Compound	Case	Theory	Remark	Result
non-crystalline SiO₂ with 4.1 surface OH groups per square nanometer	reaction CF3C2H4SH → C3H4F3S* + H* (by S-H scission, opening one of the surface's Si-O bonds), 1.45 nm² periodic slab model	ωB97M-V//r²SCAN+rVV10	r2SCAN+rVV10 missed its lab check on barriers; a lower path may exist; one patch of a glass that a learned potential made; the slab has a lower form	activation energy E_a referenced to the adsorbed state 1.79 eV; E_TS relative to the separated reactants 0.96 eV
clean strained Si(001)-(2×1), ε_∥ = −3.0%	reaction Si2H6(g) → SiH3* + SiH3* (dissociative adsorption; the two halves go to facing atoms of two dimer rows) at whichever two nearby dimer atoms give the lowest path (bare Si and bare Si), 2.22 nm² simulation cell	RPBE//r²SCAN+rVV10	r2SCAN+rVV10 missed its lab check on barriers; a state with two lone dangling bonds may have a lower, spin-polarized form	E_a (relative to the adsorbed state) 0.69 eV; E_TS relative to separated reactants 0.81 eV; reverse barrier height E_b,rev 1.80 eV; max(E_j − E_i) over all states i and later states j of the reaction path 0.81 eV
clean Si(001)-(2×1)	reaction BH3(g) → BH2* + H* (dissociative adsorption; BH2 goes to the Ge atom and H to the Si atom) at the two atoms of one dimer (bare Si and bare Ge), 2.36 nm² simulation cell	rev-vdW-DF2//r²SCAN+rVV10	r2SCAN+rVV10 missed its lab check on barriers	E_a (relative to the adsorbed state) 0.11 eV; E_TS relative to separated reactants -1.47 eV
a-Si₃N₄ with 4.3 NH₂/nm² and 4.3 NH/nm²	reaction [C11H19O2]* + RuO4 → [C11H19O2]O2RuO2* at a full inhibitor layer of 2,2,6,6-tetramethyl-3,5-heptanedione (enol) (bound by Hthd + NH2* → C11H19O2* + NH3; 1.7 per nm²), 1.16 nm² periodic slab model	HSE06-D3(BJ)//r²SCAN+rVV10	not checked against measurements; its edge-sharing tetrahedra may be unusually reactive; its electronic state is in doubt; one patch of a glass that a learned potential made; the slab has a lower form	activation energy E_a referenced to the adsorbed state 0.91 eV